At the DFT (PBEsol) level, tetragonal Pt<sub>5</sub>SnSb (P4/mmm) shows a density of states within about 0.2 eV of the Fermi level of 0.434 states/eV per atom.